formula & space group & case & method & remark & result \\
\hline
MoSi2 & I4/mmm & dissolved Ni, rich limits set by the pure elements or spontaneous vacancies, ignoring other compounds & r²SCAN & not checked against measurements; may not be converged with the cell's size; this route is in doubt & Mo-rich equilibrium activation enthalpy of interstitial diffusion, with its most stable site as the zero of energy 4.49 eV; Si-rich equilibrium activation enthalpy of interstitial diffusion, with its most stable site as the zero of energy 4.43 eV \\
hexagonal tantalum disilicide (TaSi2) & P6_222 & dissolved Co, rich limits from the elemental reference phases or the onset of spontaneous vacancy formation, neglecting secondary compound phases & PBEsol on r2SCAN geometries & not checked against measurements & Ta-rich equilibrium activation enthalpy of interstitial diffusion, with its most stable site as the zero of energy 3.56 eV; Si-rich equilibrium activation enthalpy of interstitial diffusion, with its most stable site as the zero of energy 3.60 eV \\